Simulation summary

[r²SCAN] MgAg2GeTe4 (I-42m), (100) surface, 12.7 Å film: IP = 5.7 eV
[HSE] FeCoNi (Pnma), (001) surface, 7.4 Å film: E_vac − EF = 4.0 eV
[HISS] Cu3Ge (I4/mmm), (100) surface, 14.7 Å film (remark: doubtful: it includes the strain energy of another functional's geometry): E_surf = 1.3 J m⁻²
[GGA-PBEsol] La9In3C2 (P-3m1), neutral La vacancy (14-fold site), 28-atom cell: electronic DOS in a window of about ±0.4 eV centered on the Fermi energy = 0.873 states/eV per atom
[OFR2] Nb8N (P42/mnm), W substituting for Nb (14-fold site), 1 in 32: electronic DOS in a window of about ±0.4 eV centered on the Fermi energy = 0.863 states/eV per atom
[DFT-LDA] V5Mo (Cmmm), (100) surface, 8.5 Å film: calculated energy band gap = 0.0 eV
[HSEsol] Al6N5P (P31m): calculated maximum gap around the Fermi energy = 4.439 eV, calculated E_gap (HOMO-LUMO) = 4.439 eV
[r²SCAN] Pd2Au2Cu (C2/m), cadmium on the palladium site (next to 7 Au, 3 Cu and 2 Pd), 8.33% Cd-doped: a = 8.889 angstrom, b-axis length = 3.903 angstrom, lattice parameter c = 8.922 angstrom, average distance from the dopant site to its 12 nearest neighbors = 2.831 angstrom, volume change per atom = 0.922 %
[LAK] Pb4SnSSe4(110) (I4/m), d_slab = 13.5 Å: electron affinity (EA) = 3.2 eV
[GGA-PBEsol] YSc2Hf3N6 (C2/m), (010) surface, 9.6 Å film: E_surf = 3.2 J m⁻²
[r²SCAN] ScNiAlN(101) (P4/nmm), d_slab = 9.4 Å: electronic DOS in a window of about ±0.2 eV centered on the Fermi energy = 0.456 states/eV per atom
[DFT-LDA] Al5P2Sb3 (Imm2): electron effective mass = 0.38 m0
[r²SCAN] Fe3Co4Al (P4/mmm), Ru substituting for Co, 1 in 16 (remark: doubtful: it includes the strain energy of another functional's geometry): substitution energy = 0.5 eV
[PET-OMat-S (machine-learned potential)] Si6C (R3m), neutral C-on-Si antisite (site 5 of 12), 42-atom cell, Si-rich: formation energy = -1.5 eV
[optPBE-vdW] Cd5OS4(100) (I-4m2), d_slab = 8.1 Å (remark: doubtful: it includes the strain energy of another functional's geometry): E_surf = 0.5 J m⁻²
[HSE] Ba2Au3Sn4Bi (P-4m2): electronic DOS in a window of about ±0.4 eV centered on the Fermi energy = 0.314 states/eV per atom
[r²SCAN] Ti2TaGe6(001) (C222), d_slab = 20.2 Å: E_surf = 1.7 J m⁻²
[HISS] Li2O(100) (P42/mnm), d_slab = 10.7 Å: calculated min. direct gap = 3.886 eV
[r²SCAN] MnPd12Sb3 (P4/mmm), neutral Sb vacancy (site 2 of 2), 32-atom cell: electronic DOS in a window of about ±0.4 eV centered on the Fermi energy = 0.568 states/eV per atom, spin polarisation near the Fermi level = -3.26 %, total spin moment per cell = 10.3 μ_B, largest atomic spin magnetic moment = 4.206 μ_B
[vdW-DF-cx] RuPt8 (I4/mmm), (110) surface, 5.9 Å film: E_vac − EF = 5.6 eV
[mTASK] BiTeSe4 (P2/m), two-dimensional crystal, 1-layer-thick film: calculated energy band gap = 0.0 eV
[HSE] YAg8(110) (I4/mmm), d_slab = 18.6 Å: electronic DOS in a window of about ±0.2 eV centered on the Fermi energy = 0.386 states/eV per atom
[r²SCAN] Ag4Al (I4/m): electronic DOS in a window of about ±0.2 eV centered on the Fermi energy = 0.271 states/eV per atom
[optB86b-vdW] Ge2Bi2Se5(010) (Cm), d_slab = 11.5 Å: IP = 4.8 eV